When Ni on Si's site in diamond cubic Si [Fd-3m] (charge -1, spin 1/2, about Cs symmetry, nucleus: Si with 4 Si at 2.36 to 2.39 Å, 3.86 Å from the atom with the most spin, mean of 2 alike) is calculated with r²SCAN on HSE06 geometries (remark: not the lowest state that a search found; the ground state is unsure), the local spin population from Voronoi analysis is -0.001 electrons.